DFT results

When Ti3Sn8 (Pmmm) is calculated with r2SCAN meta-GGA, the largest atomic moment is 0.75 μB, the magnetisation is 0.00 T, the size of the spin polarisation at Fermi level is 0.00 % and the lead of parallel spins over the best other order is -4.1 meV per magnetic atom.

When a (0001)-oriented surface of rhombohedral LiNbN2 (R-3m) is calculated with r2SCAN meta-GGA, the ionization energy is 3.4 eV.

When Hf2Nb2Mn6GaAl (P-3m1) is calculated with r2SCAN meta-GGA, the formation energy is -0.2 eV/atom.

We ran r2SCAN+U on monoclinic Cu2Ni2O5 (C2/c) and found that its density is 5.77 g/cm³.